Calculated properties

At the DD-r²SCAN level, the complex formed by a substitutional F impurity at the C site and a C vacancy (F_{C}–V_{C}) in 4H-silicon carbide (kk configuration on C sites, total magnetic moment 1 μ_B for q = +2 and 0 μ_B for q = +1, metastable configuration for q = +1) (remark: such barriers missed their lab check, and real ones can be far lower) shows a Marcus-theory energy barrier to electron capture, initial charge +2 of 1.04 eV, a classical h⁺ capture barrier (CCD curve crossing, q_initial = +1) of 0.96 eV and a non-radiative hole-capture barrier by Marcus theory, starting from charge state +1 of 0.45 eV.
At the HISS level, the complex formed by a substitutional F impurity at the O site and a Ga vacancy (F_{O}–V_{Ga}) in β-gallium oxide in C2/m, monoclinic (Ga site: 4-fold O coordination, mean distance 1.84 Å, O site: 3-fold Ga coordination, mean distance 1.91 Å, net moment 1 μB (q = -1) and 0 μB (q = -2), metastable geometry for q = -2) (remark: the host also self-traps holes; such barriers missed their lab check, and real ones can be far lower) shows a non-radiative hole-capture barrier by Marcus theory, starting from charge state -2 of 0.40 eV.